Calculated properties

1. amorphous gallium zinc oxide with an atomic Ga:Zn ratio of 1:1, O atom (neighbours Ga at 1.87 Å (which has 4 O), Ga at 1.88 Å (4 O), Ga at 2.03 Å (3 O); 2.61 Å from the defect) at an O vacancy holding one H (charge -1; as H on metal; the missing O was bonded to 2 Ga and 1 Zn; nearest metals Ga at 1.7 Å, Ga at 2.0 Å, Zn at 2.2 Å, Ga at 3.6 Å and Ga at 3.6 Å): r2SCAN meta-GGA (remark: such values missed their lab check; a learned potential made the glass; metals trap two of the electrons) ¹⁷O quadrupolar coupling constant C_Q 5.26 MHz, quadrupole asymmetry parameter η 0.27